First-principles data

1. LaSi2Tc3 in No. 191: DFT-r2SCAN (remark: the magnetic order is undecided) maximum atomic magnetic moment μ_max 0.60 μB, μ_0M 0.22 T, abs((N_↑ − N_↓)/(N_↑ + N_↓)) at E_F 7 %, E(lowest non-FM order) − E(FM) 3.7 meV per magnetic atom
2. FN2SiTi in No. 160: r²SCAN+rVV10 (remark: the magnetic order is undecided) maximum atomic magnetic moment μ_max 0.47 μB, μ_0M 0.16 T, abs((N_↑ − N_↓)/(N_↑ + N_↓)) at E_F 6 %, E(lowest non-FM order) − E(FM) 0.0 meV per magnetic atom
3. MgNNi in No. 187: DFT-r2SCAN maximum atomic magnetic moment μ_max 0.57 μB, μ_0M 0.00 T, E(lowest non-FM order) − E(FM) -33 meV per magnetic atom
4. Cl9Eu in No. 148: r²SCAN+rVV10 (remark: the magnetic order is undecided) maximum atomic magnetic moment μ_max 6.25 μB, μ_0M 0.25 T, E(lowest non-FM order) − E(FM) 0.0 meV per magnetic atom
5. LiSbZr in No. 194: DFT-r2SCAN maximum atomic magnetic moment μ_max 0.56 μB, μ_0M 0.18 T, abs((N_↑ − N_↓)/(N_↑ + N_↓)) at E_F 29 %, E(lowest non-FM order) − E(FM) 19.5 meV per magnetic atom
6. CrH3K in No. 221: r²SCAN+rVV10 maximum atomic magnetic moment μ_max 2.98 μB, μ_0M 0.80 T, abs((N_↑ − N_↓)/(N_↑ + N_↓)) at E_F 100 %, E(lowest non-FM order) − E(FM) 118.7 meV per magnetic atom
7. CdLa in No. 51: DFT-r2SCAN (remark: the magnetic order is undecided) maximum atomic magnetic moment μ_max 0.14 μB, μ_0M 0.06 T, abs((N_↑ − N_↓)/(N_↑ + N_↓)) at E_F 35 %, E(lowest non-FM order) − E(FM) 3 meV per magnetic atom
8. C15 Ru2Th: DFT-r2SCAN (remark: the magnetic order is undecided) maximum atomic magnetic moment μ_max 0.24 μB, μ_0M 0.09 T, abs((N_↑ − N_↓)/(N_↑ + N_↓)) at E_F 48 %
9. CuO6Sr2Tl2 in No. 139: DFT-r2SCAN maximum atomic magnetic moment μ_max 0.35 μB, μ_0M 0.00 T, abs((N_↑ − N_↓)/(N_↑ + N_↓)) at E_F 0.0 %, E(lowest non-FM order) − E(FM) -18 meV per magnetic atom
10. Ba2IrRh3 in No. 166: r²SCAN+rVV10 maximum atomic magnetic moment μ_max 0.37 μB, μ_0M 0.09 T, abs((N_↑ − N_↓)/(N_↑ + N_↓)) at E_F 20 %, E(lowest non-FM order) − E(FM) 4.2 meV per magnetic atom
11. H3IrLi4 in No. 164: DFT-r2SCAN maximum atomic magnetic moment μ_max 0.09 μB, μ_0M 0.01 T, abs((N_↑ − N_↓)/(N_↑ + N_↓)) at E_F 1 %, E(lowest non-FM order) − E(FM) 1.9 meV per magnetic atom
12. Cr2N3V in No. 189: DFT-r2SCAN (remark: the magnetic order is undecided) maximum atomic magnetic moment μ_max 0.73 μB, μ_0M 0.31 T, abs((N_↑ − N_↓)/(N_↑ + N_↓)) at E_F 36 %, E(lowest non-FM order) − E(FM) 3 meV per magnetic atom